Simulation summary

Task: estimate the MACE-MPA-0 (machine-learned potential) result for Co2Pd2Ni3 [R3m] (remark: without LO-TO splitting).
Answer: highest zone-center phonon frequency 254 cm-1

Q: What does rev-vdW-DF2 give for Ge substituting for In (11-fold site) in CaPtIn5 [P4/mmm] (1 in 20) (remark: doubtful: it includes the strain energy of another functional's geometry)?
A: The substitution energy is 0.4 eV.

Task: estimate the PBEsol result for Mn-site Mo in TaMnCo2 [Fm-3m] (substitution level 1/8).
Answer: substitution energy 1.0 eV

Q: What does rVV10 give for PuBr3-type neodymium bromide?
A: The net magnetic moment is 0.8 μB/atom.

Q: What does PET-MAD-S 1.6 (machine-learned potential) give for neutral F in an interstitial position in Rb2KAs [P6_3/mmc] (supercell size: 32 atoms, reference: pure elements)?
A: The formation energy is -5.1 eV.

Task: estimate the HSE12s result for a neutral Pt vacancy defect (next to 4 Sb and 2 Sn) in Pt2SnSb3 [Pm] (24-atom simulation cell).
Answer: density of states within about 0.4 eV of the Fermi level 0.296 states/eV per atom

Task: estimate the r2SCAN result for TiAuAl2 [P4/mmm].
Answer: density of states within about 0.4 eV of the Fermi level 0.446 states/eV per atom

Task: estimate the MACE-MPA-0 (machine-learned potential) result for Hf3TiMo4N4 [I4mm].
Answer: formation energy -1.1 eV/atom